Calculated properties

According to r²SCAN+rVV10, V_O near the interface of m-HfO₂ (001) over amorphous SiO₂ (0.8 Å into the monoclinic HfO2 from interface 2, total charge 0, reaction: among the atoms of the O vacancy + H2, a step that forms Hf-H) (remark: one path at one site in one model; a more direct path may be much lower; a doubtful saddle; no saddle lies above both ends; not checked against measurements) has a reverse barrier of 1.66 eV. According to r²SCAN+rVV10, SiF₄/hydroxylated wz-ZnO(0001) with a bridging OH coverage of 5.6 nm⁻² (coverage 0.92 per nm², intact) (remark: the slab has an unscreened polarization field; a bond of the surface opens) has an E_def,surf of 1.18 eV, an adsorbate distortion energy of 3.11 eV, an adsorbate-slab interaction energy, excluding deformation energies of -6.19 eV, a ΔEc,nl on adsorption (nonlocal dispersion term) of -0.32 eV, an adsorption-induced change in zero-point energy of 0.02 eV and an ω_max of the adsorbate (harmonic) of 921 cm⁻¹. According to HSE06 on r²SCAN+rVV10 geometries, lithium-doped Hf₀.₅Zr₀.₅O₂, antipolar orthorhombic phase (Pbca), 6.25% of cation sites doped, 4.69% of oxygen sites vacant as compensation (stress-free, one quasi-random Hf15Zr15Li2O61 cell) (remark: not checked against measurements; the polar phase is strongly distorted) has a highest occupied electronic level measured from that of the polar Pca2_1 structure, with energies lined up at the anions of -0.10 eV and an anion-aligned conduction band edge, with the polar Pca21 phase's conduction band edge as zero of -0.23 eV. At the hybrid DFT (HSE06) level, a defect pair of silicon substituting for gallium and zinc substituting for gallium (SiGa–ZnGa) in beta-Ga₂O₃ (charge +1, spin 1/2, on the Ga site with 4 O at a mean 1.84 Å and the Ga site with 4 O at a mean 1.84 Å, about C1 symmetry, nucleus: Ga with 4 O at 1.82 to 1.87 Å, 3.25 Å from the atom with the most spin) (remark: the sign means little, as η is near 1) shows a nuclear quadrupole coupling constant (NQCC) of gallium-69 of 19.4 MHz and a ηQ of 0.91. According to HSE06-D3(BJ) on r²SCAN+rVV10 geometries, a bilayer of BiTeI (I-Bi-Te from the bottom) on BiTeI (Te-Bi-I from the bottom) in AbC CbA stacking (sites lettered from the bottom, anions in capitals) (remark: not checked against measurements; sensitive to the layer spacing, which this method didn't relax) has a total energy minus that of the AbC AcB-stacked structure of 118.41 meV per unit cell. According to r²SCAN+rVV10, an MFM capacitor at 0 V (ferroelectric: Pca21 Hf₀.₅Zr₀.₅O₂ (111), both electrodes: Rh (111)) (6 cation planes thick, ordered alloy, fcc Rh strained to fit the film, abrupt single-domain model, polarization counted from cubic fluorite, with 1/2 H added for each outermost cation at its top interface, polarized away from the top interface, at the interface that the polarization points toward) (remark: not checked against measurements) has a d(outermost film cations–first electrode plane) of 2.74 Å, an intralayer buckling of the electrode's 1st layer of 0.18 Å, a Bader charge per unit area of the electrode half nearer the interface of -1.10 e/nm², a Bader atomic charge averaged over the film's outermost O atoms of -1.25 e and a max. height of film O above the film's terminating cation layer of 0.78 Å. At the r²SCAN+rVV10 on r²SCAN geometries level, an extra La atom in ordinary-density amorphous SiO₂ built by bond switching (charge 0, mean over cells' lowest sites) (remark: not checked against measurements; the glass is a bond-switching model) shows a heat of solution relative to bulk La of 0.17 eV and a solution energy relative to a free La atom of -4.05 eV. According to r²SCAN+rVV10, a parallel-plate capacitor of wurtzite-type Al₀.₆₇Sc₀.₃₃N(0001) with both Mo(110) plates grounded (8 cation planes thick, ordered alloy with zigzag chains of the rarer cation, bcc Mo strained to fit the film, single domain, with 1/3 F added for each outermost cation at its top interface, polarized toward the top interface, at the interface that the polarization points toward) (remark: not checked against measurements) has a max. height of film N above the film's terminating cation layer of -0.35 Å. According to DD-PBE0 on HSE06 geometries, Y on Al's site next to Zr on Al's site in wurtzite AlN (P63mc) (charge 0, spin 1/2, about Cs symmetry, nucleus: Y with 5 N at 2.16 to 2.93 Å, part of the defect, 3.15 Å from the atom with the most spin) (remark: hardly checked against measurements for such a metal; the isotropic part lacks core polarization) has a ⁸⁹Y isotropic hyperfine coupling constant of 2.13 MHz and an anisotropic ⁸⁹Y hyperfine parameter b (A∥ = a + 2b) of -2.46 MHz. According to optB88-vdW//rev-vdW-DF2, SiHI₃ on the Si/Ti-terminated C54 TiSi₂(131) surface (a < b < c setting) (remark: the same calculation in rev-vdW-DF2 missed its lab check on binding energies; some starts fell apart, so it may be short-lived) has a free energy of adsorption with harmonic vibrational contributions at 200 °C and 10 Pa of -1.68 eV, a free energy of adsorption with harmonic vibrational contributions at 300 °C and 10 Pa of -1.42 eV and a free energy of adsorption with harmonic vibrational contributions at 400 °C and 10 Pa of -1.16 eV. At the HISS + transition-state theory with r²SCAN prefactors level, H interstitial in an amorphous Sn-Zn mixed oxide (Sn:Zn = 1:1 by moles of metal) (remark: a learned potential made the glass; the activation energy is too high, to judge by measurements on In-Ga-Zn oxides) shows a SD over samples of the activation energy for defect diffusion (charge +1, 100–400 °C) of 0.14 eV. At the r²SCAN with semicore states level, an In atom (bonded to 6 O at 2.11 to 2.52 Å) in amorphous In-Ga-Zn oxide (In:Ga:Zn = 3:2:1) (defect-free, quenched sample 3) (remark: such values missed their lab check, which had only other elements; a learned potential made the glass) shows a ¹¹⁵In quadrupolar coupling constant C_Q of 217 MHz. At the RPBE level, a silicon dangling bond with two O back-bonds and one Si back-bond near the SiO₂/Si(110) interface (1.4 Å into the amorphous SiO2 from interface 1, total charge 0, reaction: Si-F + H2O → Si-OH + HF) (remark: one path at one site in one model; the products have a lower arrangement; not checked against measurements) shows a total-energy change from initial to final state of 1.32 eV. At the r²SCAN+rVV10 level, monolayer α-In₂Se₃-type Al₂S₂Se whose planes run S, Al, S, Al, Se from the bottom (the polar form is the one with its fourfold metal below, uniform polarization reversal at fixed lattice, starting with the fourfold metal below and sixfold above, s is the path length over all atoms) (remark: not checked against measurements) shows an E − E_start at s = 2.36 Å of 217.1 meV per 5-atom cell, an E − E_start at s = 2.72 Å of 200.4 meV per 5-atom cell, an E − E_start at s = 3.07 Å of 174.1 meV per 5-atom cell, an E − E_start at s = 3.43 Å of 138.6 meV per 5-atom cell, an E − E_start at s = 3.77 Å of 100.8 meV per 5-atom cell and an E − E_start at s = 4.1 Å of 71.3 meV per 5-atom cell. At the PBEsol on HSE06 geometries level, a defect pair of germanium substituting for lanthanum and an interstitial hydrogen atom (Ge_La–Hᵢ) in hexagonal La₂O₃ (charge +1, spin 1/2, about Cs symmetry, nucleus: La with 7 O at 2.33 to 2.75 Å and 1 H at 2.88 Å, 4.03 Å from the atom with the most spin, mean of 2 alike) (remark: this charge is never the stable one) shows a spin density integrated over the atom's Voronoi cell of 0.008 electrons. At the PBE0-D3(BJ)/SMD//B3LYP-D4 level, the aqueous cleavage of the Si-O bond of Si(C6H5)(OH)2-OSiH3 (a cluster model of a low-k film or a silane's monolayer) by water (helped by H3PO4) (3 further explicit waters, etchant at 1 mol/L, associative path) (remark: this method missed its lab check; the change with temperature is unreliable) shows a log10(k_Eyring/s⁻¹) per bond at 80 °C with 1 mol/L etchant of -0.8 and a log10(k_Eyring/s⁻¹) per bond at 160 °C with 1 mol/L etchant of -0.5. At the r²SCAN+rVV10 level, a surface Cu atom (bonded to 8 Cu, and to N of the adsorbate; 0.1 Å above the adsorbate-free surface's top heavy atom; one of 4 alike) beside adsorbed atomic N on clean Cu(100) surface (coverage 0.99 per nm²) shows a shortest Cu-Cu bond distance of 2.48 Å, a d_max(Cu–Cu) of 2.62 Å and a r(Cu_surf–N_ads) of 1.89 Å. At the RPBE//rev-vdW-DF2 level, the reaction SiCl2F* → SiCl2* + F* on Co/Si-terminated CoSi2(110) shows an activation energy from the adsorbed reactant of 0.43 eV. According to ωB97M-V/SMD//B3LYP-D4, Ti-O bond breaking by aqueous HF/H₃O⁺ etchant in the TiF₃-OSi(OH)₃ cluster model of Ti silicate (3 further explicit waters, etchant at 1 mol/L, its parts already together, a path on which the metal first binds the new group) (remark: this method missed its lab check; the change with temperature is unreliable; the metal has fewer neighbors than in many solids, so may react far more easily than its film; the metal may hold too few waters; ωB97M-V's barriers on metals are below measured ones; forms with a further bridge, which can be much lower, were left out) has a Gibbs free energy barrier at 80 °C (largest rise from the reactants or any preceding minimum) of 37.1 kJ mol⁻¹ and a common logarithm of the transition-state theory (TST) rate per bond per second with 1 molar pre-associated etchant at 80 °C of 7.4. At the harmonic transition-state theory on optB88-vdW//rev-vdW-DF2 level, the reaction CH3OH* → CH2OH* + H* on Rh(111) precovered with 2.5 Me-amd per nm² (1.57 nm² cell, Me-amd: N,N'-dimethylacetamidinate) (remark: the same calculation in rev-vdW-DF2 missed its lab check on clean surfaces' barriers) shows a log10 of the forward rate constant in s⁻¹ at 200 °C of 3.3, a log10 of the forward rate constant in s⁻¹ at 300 °C of 4.8, a log10 of the forward rate constant in s⁻¹ at 400 °C of 5.8 and a log₁₀(k_−1/s⁻¹), reverse step, per site with θ = 1 for each reacting adsorbate, T = 300 °C of 6.5. According to DFT-PBEsol, baddeleyite-type (P21/c) ZrO₂ with 3.12% of O sites left empty and no charge compensation of the vacancies (clamped to the polar phase's (001) plane at 0% biaxial strain, in its own lowest orientation, Zr32O62 cell) (remark: not checked against measurements) has a relative energy with respect to the ferroelectric Pca2_1 film of -39.0 meV per formula unit. At the r²SCAN+rVV10 level, the reaction BCl2* → BCl* + Cl* (decomposition of an adsorbed fragment; the group's Cl moves to a surface Ge atom that is three or more bonds from its site, and its B atom bonds to a surface Ge atom that is bonded to its site) at neighbouring atoms of two dimers in one row (Ge-BCl2 and Ge-Cl) on clean Ge(001)-(2×1) apart from the reaction site (2.56 nm² cell) (remark: this method missed its lab check on barriers; other bonds change too) shows a reverse barrier of 0.71 eV. At the DFT (r2SCAN) level, an excess chlorine atom in a-Ir₄₅Ta₅₅ (in one cell, at the highest saddle of the easiest endless path, with nearby atoms Ta 2.33, Ta 2.36, Ta 2.38, Ta 2.46, Ir 2.51 Å away, without zero-point energy) (remark: not checked against measurements; an unconverged hop may be higher; for H in metallic glasses such barriers are mostly above the measured ones; a learned potential made the glass) shows a permeation activation energy EP per atom with respect to Cl₂ gas of 3.86 eV. According to r²SCAN on HSE06 geometries, Ru on Ge's site in rutile GeO2 (P42/mnm) (charge +1, spin 3/2, about D2h symmetry, nucleus: O with 3 Ge at 1.88 to 1.91 Å, 3.45 Å from the atom with the most spin, mean of 4 alike) (remark: in a test radical the isotropic part was over 25% off the all-electron value) has a ¹⁷O A_iso of -3.01 MHz and a ¹⁷O anisotropic hfi parameter (A∥ − a)/2 of -0.72 MHz. According to optB88-vdW//rev-vdW-DF2, the reaction CH2CHC* → CHCHC* + H* on Al-terminated Ni2Al3(10-11) (remark: the same calculation in rev-vdW-DF2 missed its lab check) has an activation energy from the adsorbed reactant of 1.07 eV. At the LAK on r²SCAN geometries level, an In atom (bonded to 5 O; 3.96 Å from the defect) at an O vacancy (charge 0; the missing O was bonded to 3 Ga; nearest metals Ga at 1.5 Å, Ga at 1.6 Å, Ga at 2.4 Å, In at 3.4 Å and Ga at 3.4 Å) in amorphous In-Ga-O with In:Ga = 1:1 (remark: such values missed their lab check, which had only other elements; a learned potential made the glass; the sign means little, as η is near 1) shows a ¹¹⁵In quadrupolar coupling constant C_Q of 190 MHz. According to DFT (LDA), a 4-layer stack of MoSi2N4 in AbBcBbA CaAbAaC AbBcBbA BcCaCcB stacking (sites lettered from the bottom, anions in capitals) (remark: not checked against measurements) has a fixed lattice constant (a = a_monolayer) of 2.878 Å, an electrostatic potential of the top vacuum region relative to the bottom one of 136.5 mV and a 2D polarization Pz (+z upward, normal to the layers) of 1.209 pC/m. At the DFT-PBEsol level, the band of the bend of OH bonded to two Hf (the higher in wavenumber of 2 such; one mode per cell) at the reacting site before the step O-HfCl3* + H2O → O-HfCl2(OH)* + HCl (earlier: HfCl4 binds at O-H and loses Cl as HCl) on hydroxylated (1̄11)-oriented monoclinic HfO₂ surface with 2.3 × 10¹⁴ terminal and 2.3 × 10¹⁴ bridging OH per cm² (1.3 nm² cell) (remark: not checked against measurements) shows an integrated IR absorption intensity per cell, polarised along the surface normal of 67 km/mol. According to LC-ωPBE-D3(BJ)/SMD//B3LYP-D4, the reaction of H₃PO₄ with SiF₃–OSiH₃ (model compound for SiO₂) that cleaves the Si–O linkage in aqueous solution (6 further explicit waters, etchant at 1 mol/L, associative path) (remark: this method missed its lab check; the change with temperature is unreliable) has a log10(k_Eyring/s⁻¹) per bond at 80 °C with 1 mol/L etchant of 4.2 and a log10(k_Eyring/s⁻¹) per bond at 160 °C with 1 mol/L etchant of 4.0. At the r²SCAN+rVV10 level, the reaction Cl* + H* → HCl(g) (recombinative desorption) at two bonded surface atoms (In-Cl and P-H) on otherwise uncovered (110) surface of InP (1.47 nm² cell) shows a d(Cl–H) at the TS (bond formed) of 1.57 Å, a TS bond length of the P–H bond that is cleaved of 1.73 Å, a TS bond length of the In–Cl bond that is cleaved of 2.67 Å and a lower bound on the TS imaginary frequency of 610 cm⁻¹. According to HSE06-D3(BJ)//r²SCAN+rVV10, the etch step (*Si)2SiBr2 + HBr(g) → (*Si)SiBr3 + *SiH (HBr breaking the Si-Si back bond; once the site has reacted with 1 HBr) on H-terminated Si(111) (one H per surface Si atom) (1.15 nm² cell) (remark: not checked against measurements) has an adsorption energy ΔE_ads of the unreacted species (more negative = more strongly bound) of -0.30 eV and an energy change on forming the product from the separated reactants at the most favourable site identified of -0.33 eV. At the harmonic transition-state theory on r²SCAN+rVV10//rev-vdW-DF2 level, the reaction Ni(CH2CHCH2)(Cp)* + H* → Ni(CH2CHCH2)* + CpH* on Ni-terminated δ-Ni2Si(100) (axes b < a < c) precovered with 7.6 H per nm² (1.05 nm² cell) (remark: the same calculation in rev-vdW-DF2 missed its lab check on clean surfaces' barriers; the layer rearranges into a higher form than its reference, and a lower one may exist; an adsorbate's ring lies on the surface, and has nearly left its metal; the barrier may be too low, as DFT didn't follow the whole path; DFT didn't follow the whole path; may be too fast, as any rise to the separated fragments isn't counted) shows a log₁₀(k1/s⁻¹), forward step, per site with θ = 1 for each adsorbed reactant, T = 200 °C of 7.7, a log₁₀(k1/s⁻¹), forward step, per site with θ = 1 for each adsorbed reactant, T = 300 °C of 8.6 and a log₁₀(k1/s⁻¹), forward step, per site with θ = 1 for each adsorbed reactant, T = 400 °C of 9.2.